First-principles data

a shorted capacitor of polar (Pca21) Hf0.5Zr0.5O2 (001) between Ta(110) electrodes, 8 cation planes thick, ordered alloy, bcc Ta strained to fit the film, abrupt single-domain model, polarization counted from cubic fluorite
functional: HSE06 band edges on the r²SCAN+rVV10 line-up
remark: this method missed its lab check
electron injection barrier at the electrode from which the polarization points away: 1.64 eV
φ$_{Bn}$ at the interface where P points from the film into the electrode: 2.01 eV
hole injection barrier at the electrode from which the polarization points away: 4.14 eV
hole Schottky barrier height with polarization pointing toward the interface: 3.77 eV

theta-aluminum(III) oxide (#12), vacancy-mediated Cl diffusion on the O sublattice, path: the lowest for long-range travel along one line, charge +3
functional: DFT-PBEsol
remark: not checked against measurements
diffusion energy barrier: 2.24 eV
pressure derivative of the migration barrier, dE_m/dP: 0.5 Å^3
strain derivative of the migration barrier for biaxial strain in the (001) plane (tensile positive): 7 meV/%
change in migration barrier per unit tensile strain, uniaxial stress along [100]: 148 meV/%

Au (gold), substitutional Cd
functional: RPBE
remark: the same calculation in PBEsol missed its lab check
isotropic elastic dipole (positive for lattice expansion): 1.8 eV

hydroxylated (-111) surface of monoclinic HfO$_{2}$ with 2.3 terminal OH/nm² and 2.3 bridging OH/nm², band of the bend of OH bonded to two Hf (the highest in wavenumber of 4 such; one mode per cell) at the reacting site before the step (O)2HfCl2* + H2O → (O)2HfCl(OH)* + HCl (earlier: HfCl4 binds at O-H and loses Cl as HCl, then the grafted group loses Cl as HCl to another O-H), 1.3 nm² surface cell
functional: rev-vdW-DF2
remark: not checked against measurements
infrared band strength per cell for out-of-plane polarisation: 1.1 km/mol

He–Cu pair (neutral atoms, isolated), spin-polarized (unrestricted), lowest state found
functional: scalar-relativistic r²SCAN
⟨S²⟩(R = 0.6 Å): 0.75
⟨S²⟩(R = 0.7 Å): 0.75
⟨S²⟩(R = 0.8 Å): 0.75
⟨S²⟩(R = 0.9 Å): 0.75
⟨S²⟩(R = 1 Å): 0.75
⟨S²⟩(R = 1.1 Å): 0.75

W(110) (clean surface), C atom (bonded to 3 H and Si; one of 3 alike) of intact adsorbed SiMe3(OMe), at a coverage of 0.88/nm²
functional: r²SCAN ΔSCF on r²SCAN+rVV10 geometries
remark: not checked against measurements
initial-state part of the C 1s shift (relative to C bonded to 3 H and Si in gaseous SiMe3(OMe), after adding the adsorbate-free surface's work function): 1.63 eV

a-InGaZnO$_{4}$ (low density, 5.53 g/cc), O atom (bonded to 3 In; 2.01 Å from the defect) at interstitial H (charge -1; as a hydroxyl; nearest metals Zn at 2.4 Å, Zn at 2.6 Å, In at 2.8 Å, Zn at 3.2 Å and In at 3.3 Å)
functional: LAK on r²SCAN geometries
remark: such values missed their lab check; a learned potential made the glass; metals trap two of the electrons, and in HSE06 such forms are almost never as stable as charge +1
¹⁷O quadrupolar coupling constant C_Q: 4.24 MHz

interstitial H in amorphous Ga-Zn oxide (Ga:Zn = 1:1), mean over sites
functional: hybrid DFT (HSE06)
remark: a learned potential made the glass; not checked against measurements; in r2SCAN it would probably ionise first at some sites
lowest single-jump barrier, M–H → M′–H, charge -1: 0.80 eV

4H-carborundum, C-site Nb, 4H, C(k) site, charge state +2, 1 unpaired electron, off-center Nb, free-carrier scattering neglected, defect concentration 1×10²⁰ cm⁻³, directionally averaged
functional: r²SCAN + T-matrix and Boltzmann transport
remark: this method missed its lab check on dopants that give free carriers; the defect's scattering is probably a little low; leaves out scattering by the defect's spin or reorientation
LTC at 300 K with the defect modelled solely by changes in interatomic force constants: 210 W/mK

single Mo interstitial in amorphous SiO$_{2}$ containing one OH group for every six Si atoms, charge state q = +3, lowest-energy site per supercell, averaged over supercells
functional: DFT (r2SCAN)
remark: this method missed its lab check; the glass is a bond-switching model
distance from Mo to its nearest neighbor: 2.09 Å

NO* + * → N* + O* on Rh(111), with * a surface site
functional: harmonic transition-state theory on rev-vdW-DF2
remark: this method missed its lab check on barriers
lg(k$_{fwd}$/s⁻¹) at 200 °C: -2.9
lg(k$_{fwd}$/s⁻¹) at 300 °C: -0.2
lg(k$_{fwd}$/s⁻¹) at 400 °C: 1.8
log10 of the reverse reaction rate per site in s⁻¹ at unit coverages and 300 °C: -8.3

dissociation of adsorbed HCO into adsorbed CH and O on Mo(111)
functional: RPBE//rev-vdW-DF2
remark: not checked against measurements
reaction energy at infinite separation of the adsorbed species: -1.19 eV

Hacac adsorbed on Ru/Si-terminated CsCl-type RuSi(110), Hacac: acetylacetone (enol)
functional: rev-vdW-DF2
d$_{min}$(C–Ru), adsorbate C to surface Ru: 2.23 Å
d$_{min}$(O–Si), adsorbate O to surface Si: 1.73 Å
longest C-C bond length in the adsorbate: 1.52 Å
max. C-O bond length (adsorbate): 1.46 Å

amorphous In-Ga-Zn oxide (In:Ga:Zn = 1:3:6), Zn atom (neighbours O at 1.88, 1.97 and 1.99 Å; nearest metal Zn at 2.84 Å; 2.11 Å from the defect) at an O vacancy (charge +1; the missing O was bonded to 4 Zn; nearest metals Zn at 1.8 Å, Zn at 2.1 Å, Zn at 2.7 Å, Zn at 2.8 Å and Ga at 3.5 Å)
functional: DFT (r2SCAN)
remark: not checked against measurements; a learned potential made the glass; the isotropic part lacks core polarization; this form is never the stable one in HSE06
Fermi contact term a$_{iso}$ for ⁶⁷Zn: 212 MHz
⁶⁷Zn hyperfine principal value (smallest in magnitude): 201 MHz
principal value of A(⁶⁷Zn) with the second-largest magnitude: 204 MHz
⁶⁷Zn HFC tensor principal value of greatest magnitude: 231 MHz

Ru(0001) fully covered with fcc-site H, C atom (in C3H7O; bonded to H, O and 2 C) of reacted acetone (turned into C3H7O (with H from the slab, on Ru)), at a coverage of 0.99/nm²
functional: RPBE ΔSCF on r²SCAN+rVV10 geometries
remark: other products may be lower
carbon 1s electron binding energy below the Fermi level after calibration against a single experimental peak: 286.10 eV

Mo$_{2}$N (dimolybdenum nitride) (#141), isolated 0.75 nm thick (101) slab, conduction along [010] at 300 K, slab of 12 atomic layers cleaved to leave Mo 0.94 Å above the underlying Mo/N plane on each face
functional: DFT (r2SCAN)
remark: not checked against measurements
Sharvin conductance per unit width: 5.24 G₀/nm
ballistic electrical conductance divided by cross-section area: 0.541 ×10¹⁵ S/m²
conductance per unit cross section relative to bulk in the ballistic limit: 0.587
conductivity relative to bulk at the same constant relaxation time: 0.408